We ran r²SCAN+rVV10 on Ba3B2C4N4 (C2/m) (remark: without LO-TO splitting) and found that its highest optical phonon frequency at Γ is 1959 cm^-1.

When Y7Ru2Rh4Cl2 (I4/mmm) is calculated with r²SCAN+rVV10, the calculated energy band gap is 0.0 eV.

We ran HSE06 on NaSbSe<sub>2</sub> (C2/c) and found that its mean atomic volume is 28 A^3/atom.

When TaO<sub>2</sub>(ClO<sub>2</sub>) (Pc) is calculated with r²SCAN+rVV10, the magnetic moment per atom is 0.0 μB/atom.

When Nb<sub>2</sub>W<sub>3</sub>C<sub>3</sub>N<sub>2</sub> (Amm2) is calculated with r2SCAN, the theoretical density is 12.56 g/cm3, the energy above the lowest-energy combination of other phases is 33 meV/atom, the cohesive energy per atom is 7.53 eV per atom and the electronic density of states at the Fermi level N(E<sub>F</sub>) is 0.13 per eV per atom.

We ran r²SCAN+D4 on tellurite (TeO<sub>2</sub>) and found that its magnetic moment per atom is 0.0 μB/atom.

When GeWO<sub>4</sub> (C2/c) is calculated with r²SCAN+D4, the E<sub>form</sub> is -1.8 eV per atom.

We ran r2SCAN on ScAlGe (P4/nmm) and found that its theoretical density is 4.47 g/cm3, its cohesive energy per atom is 4.38 eV per atom and its electronic density of states at the Fermi level N(E<sub>F</sub>) is 0.505 per eV per atom.

When GeIBr (F-43m) is calculated with r²SCAN+rVV10, averaged at 300 K, the average hole effective mass is 2.127 m₀.

When Bi<sub>3</sub>SICl<sub>2</sub> (C2/m) is calculated with r²SCAN+rVV10, the mean atomic volume is 33 A^3/atom.

We ran isotropic Eliashberg theory in PBEsol on YbBi<sub>2</sub> (Cmcm) and found that its superconducting transition temperature from isotropic Eliashberg theory is 0.0 K.

We ran r²SCAN, of the electrons alone, at long wavelengths on Na<sub>2</sub>ThP<sub>2</sub> (P-3m1) and found that its linear birefringence is 0.579 and its index of refraction (n) is 2.850.